Computed values

compound  system  theory  remark  result
SiF4 adsorbed on amorphous InGaZnO4 with 6.9 OH per nm²  coverage 0.86 per nm², intact  r2SCAN+rVV10  not checked against measurements; one small patch, and a learned potential made the glass; the surface is metastable, as it has a lower form; a bond of the surface opens  adsorption energy (negative if bound) -1.44 eV
ClF3 adsorbed on fluorinated monoclinic HfO2(-111), with 18.3 F per nm²  coverage 0.76 per nm², intact  ωB97M-V//r2SCAN+rVV10  not checked against measurements; partly dissociated, with a bond stretched by over 18%; the surface is metastable, as it has a lower form; a bond of the surface opens  adsorption energy (negative if bound) -0.98 eV
SiH3 adsorbed on Ir(111)-(2×2)-O with 0.25 ML O in fcc hollows  coverage 0.98 per nm², intact  RPBE  not checked against measurements; at best metastable, as a reacted form is lower in r2SCAN+rVV10  adsorption energy (negative if bound) -2.11 eV
HF on the fluorinated (111) surface of bixbyite Y2O3 carrying 3.1 bridging F atoms per nm²  coverage 0.52 per nm², intact  RPA@PBEsol//r2SCAN+rVV10  not checked against measurements; at best metastable, as a reacted form is lower in r2SCAN+rVV10  adsorption energy (negative if bound) -0.96 eV
CO adsorbed on silanol-terminated α-cristobalite SiO2(101), 4.9 single (non-geminal) silanols per nm²  coverage 0.61 per nm², intact  rev-vdW-DF2//r2SCAN+rVV10  the same calculation in r2SCAN+rVV10 missed its lab check  adsorption energy (negative if bound) -0.19 eV
HfCl4 adsorbed on Ge(111), with one H on each top Ge atom  coverage 0.80 per nm², intact  RPBE-D3//r2SCAN+rVV10  not checked against measurements  adsorption energy (negative if bound) -0.44 eV
Al(CH3)3 adsorbed on (111)-oriented Al3Sc with Al/Sc termination after predeposition of 10.3 Sc atoms/nm²  1.16 nm² cell  r2SCAN+rVV10//rev-vdW-DF2  the same calculation in rev-vdW-DF2 missed its lab check on clean surfaces; the surface itself rearranges; may include the slab's own magnetism; the program warned about an electronic state  adsorption energy (negative if bound) -2.85 eV; change in adsorption energy from the clean surface (positive if weaker) -1.69 eV
SiCl3N(CH3)2 adsorbed on δ-Ni2Si(100) (b < a < c setting) with Ni termination  -  r2SCAN+rVV10//rev-vdW-DF2  the same calculation in rev-vdW-DF2 missed its lab check  adsorption energy (negative if bound) -1.70 eV; formation energy (against CH4(g), NH3(g), SiH4(g), HCl(g) and H2(g)) -2.71 eV
CH3CCH on Ru(10-11)  -  RPBE//rev-vdW-DF2  the same calculation in rev-vdW-DF2 missed its lab check  adsorption energy (negative if bound) -2.32 eV; formation energy (against CH4(g) and H2(g)) 2.64 eV
CH2CO adsorbed on Rh(111)  -  r2SCAN+rVV10//rev-vdW-DF2  the same calculation in rev-vdW-DF2 missed its lab check; the slab's lower magnetic state isn't used  adsorption energy (negative if bound) -2.08 eV; formation energy (against CH4(g), H2O(g) and H2(g)) 2.21 eV
CH3Cl on Mo(321)  -  rev-vdW-DF2  this method missed its lab check  adsorption energy (negative if bound) -0.88 eV; formation energy (against CH4(g), HCl(g) and H2(g)) -0.03 eV
H2Se adsorbed on Si(100)-(2×1), with one Cl on each dimer atom  coverage 0.85 per nm², intact  r2SCAN+rVV10  not checked against measurements  adsorption energy (negative if bound) -0.17 eV
CH3CH2CH2CH3 adsorbed on the (110) facet of tetragonal-phase MoSi2 terminated by molybdenum and silicon  -  optB88-vdW//rev-vdW-DF2  the same calculation in rev-vdW-DF2 missed its lab check  adsorption energy (negative if bound) -0.62 eV; formation energy (against CH4(g) and H2(g)) 1.34 eV
DMATMS adsorbed on the bare Pt(111) surface  coverage 0.94 per nm², intact  r2SCAN+rVV10  this method missed its lab check  adsorption energy (negative if bound) -1.55 eV
CpH adsorbed on Mo/N-terminated β-Mo2N(001)  -  optB88-vdW//rev-vdW-DF2  the same calculation in rev-vdW-DF2 missed its lab check  adsorption energy (negative if bound) -2.61 eV; formation energy (against CH4(g) and H2(g)) 3.36 eV
SiH3F adsorbed on Si-terminated PtSi(011) (axes b < a < c)  -  rev-vdW-DF2  this method missed its lab check  adsorption energy (negative if bound) -0.25 eV; formation energy (against HF(g), SiH4(g) and H2(g)) -1.35 eV